DFT results

With r²SCAN, we obtain for SrMo4Re2Se8 (P-1) a cell volume per atom of 21.6 Å3/atom.

Calculations on MgGaAsS (R3m) with r²SCAN+rVV10 yield a cell volume per atom of 22.7 Å3/atom.

With r²SCAN, we obtain for TlTa4Sb11O32 (P1) a cell volume per atom of 13.4 Å3/atom.

With r²SCAN+U, we obtain for Ni(VO)2(PO4)2 (P21/c) a cell volume per atom of 11.3 Å3/atom.